Calculated properties

[PET-OMAD-S (machine-learned potential)] Ag1 Cu1 Sr1 Zn1 [No. 160]: volume = 22 Å³/atom
[HISS+SOC] Pb4 S1 Se2 Te1 [No. 8], -1% axial strain in the [001] direction (remark: doubtful: the k-points may have missed a band edge, or a crossing of bands): computed smallest direct gap = 0.782 eV